Formula & Space group & Case & Theory & Remark & Result \\
\hline
CuAu-I ordered In$_{0.5}$Ga$_{0.5}$As & No. 115 & gallium vacancy (VGa), net spin moment: 0 μB for charge -1, 1 μB for charge -2 & DD-r2SCAN & the spin is unsure; may be a broken-symmetry spin state; such values missed their lab check & classical (Franck-Condon) emission energy for radiative electron capture at charge -1 0.06 eV; E$_{opt}$ (vertical), electron photoionization to the conduction band from charge -2 0.37 eV; vertical emission energy for radiative hole capture at charge state -2 0.28 eV; Franck-Condon photoionization energy for hole release from charge -1 0.59 eV \\
alpha-quartz SiO$_{2}$ & - & tin–vacancy complex (SnSi–VO), net spin moment: 1 μB for charge +1, 0 μB for charge 0 & DD-r2SCAN & one charge is never the lowest (negative U); such values missed their lab check & classical (Franck-Condon) emission energy for radiative electron capture at charge +1 4.48 eV; E$_{opt}$ (vertical), electron photoionization to the conduction band from charge 0 9.53 eV; vertical emission energy for radiative hole capture at charge state 0 1.05 eV; Franck-Condon photoionization energy for hole release from charge +1 6.11 eV \\
diamond cubic Si & Fd-3m & interstitial Hf, net spin 3 μB at charge +1 and 2 μB at charge 0 & r²SCAN & the spin is unsure; such energies were too low in their lab check & classical (Franck-Condon) emission energy for radiative electron capture at charge +1 0.16 eV; E$_{opt}$ (vertical), electron photoionization to the conduction band from charge 0 0.25 eV; vertical emission energy for radiative hole capture at charge state 0 0.52 eV; Franck-Condon photoionization energy for hole release from charge +1 0.61 eV \\
β-Si$_{3}$N$_{4}$ & - & silicon interstitial ($\mathrm{Si_{i}}$), net spin moment: 1 μB for charge +1, 0 μB for charge 0 & HSE & the spin is unsure; such energies were too low in their lab check & classical (Franck-Condon) emission energy for radiative electron capture at charge +1 1.43 eV; E$_{opt}$ (vertical), electron photoionization to the conduction band from charge 0 3.36 eV; vertical emission energy for radiative hole capture at charge state 0 2.41 eV; Franck-Condon photoionization energy for hole release from charge +1 4.34 eV \\
4H-SiC & No. 186 & carbon interstitial ($\mathrm{C_{i}}$), net spin moment: 1 μB for charge +1, 2 μB for charge 0 & DD-r2SCAN & the spin is unsure; such values missed their lab check & classical (Franck-Condon) emission energy for radiative electron capture at charge +1 1.42 eV; E$_{opt}$ (vertical), electron photoionization to the conduction band from charge 0 2.35 eV; vertical emission energy for radiative hole capture at charge state 0 1.15 eV; Franck-Condon photoionization energy for hole release from charge +1 2.08 eV \\
baddeleyite-type HfO$_{2}$ & - & tantalum incorporated on the hafnium sublattice (TaHf), net spin moment: 1 μB for charge 0, 2 μB for charge -1 & HSE & the host also self-traps holes; such energies were too low in their lab check & vertical emission energy for radiative hole capture at charge state -1 4.36 eV \\
InGaZnO$_{4}$ & No. 10 & rhenium incorporated on the gallium sublattice (ReGa), cation-ordered cell, M = 0 μB at charge +4, M = 1 μB at charge +3 & HISS & an unsure charge correction; such values missed their lab check & classical (Franck-Condon) emission energy for radiative electron capture at charge +4 1.97 eV; Franck-Condon photoionization energy for hole release from charge +4 2.07 eV \\
wurtzite GaN & P63mc & Au on Ga's site, net spin 3 μB at charge +1 and 2 μB at charge 0 & DD-r2SCAN & such values missed their lab check & classical (Franck-Condon) emission energy for radiative electron capture at charge +1 2.18 eV; E$_{opt}$ (vertical), electron photoionization to the conduction band from charge 0 3.07 eV; vertical emission energy for radiative hole capture at charge state 0 0.62 eV; Franck-Condon photoionization energy for hole release from charge +1 1.51 eV \\
alpha-Al$_{2}$O$_{3}$ & No. 167 & phosphorus incorporated on the aluminum sublattice (PAl), net spin moment: 0 μB for charge +2, 1 μB for charge +1 & DD-r2SCAN & one charge is never the lowest (negative U); such values missed their lab check & classical (Franck-Condon) emission energy for radiative electron capture at charge +2 0.79 eV; E$_{opt}$ (vertical), electron photoionization to the conduction band from charge +1 7.10 eV; vertical emission energy for radiative hole capture at charge state +1 3.05 eV; Franck-Condon photoionization energy for hole release from charge +2 9.36 eV \\
zinc-blende Si$_{0.5}$Ge$_{0.5}$ & - & technetium incorporated on the silicon sublattice (TcSi), ordered-alloy cell, N↑ − N↓ equivalent to 1 μB with defect charge 0 and 0 μB with defect charge -1 & HSE & such energies were too low in their lab check & classical (Franck-Condon) emission energy for radiative electron capture at charge 0 0.60 eV; E$_{opt}$ (vertical), electron photoionization to the conduction band from charge -1 0.72 eV; vertical emission energy for radiative hole capture at charge state -1 0.37 eV; Franck-Condon photoionization energy for hole release from charge 0 0.49 eV \\
zinc-blende GaAs & No. 216 & titanium incorporated on the gallium sublattice (TiGa), net spin moment: 1 μB for charge 0, 2 μB for charge -1 & DD-r2SCAN & such values missed their lab check & classical (Franck-Condon) emission energy for radiative electron capture at charge 0 0.13 eV; E$_{opt}$ (vertical), electron photoionization to the conduction band from charge -1 0.29 eV; vertical emission energy for radiative hole capture at charge state -1 1.05 eV; Franck-Condon photoionization energy for hole release from charge 0 1.22 eV \\
wurtzite AlN & P63mc & vacancy of Al, net spin 2 μB at charge -1 and 1 μB at charge -2 & HSE & such energies were too low in their lab check & classical (Franck-Condon) emission energy for radiative electron capture at charge -1 2.51 eV; E$_{opt}$ (vertical), electron photoionization to the conduction band from charge -2 3.86 eV; vertical emission energy for radiative hole capture at charge state -2 1.73 eV; Franck-Condon photoionization energy for hole release from charge -1 3.08 eV \\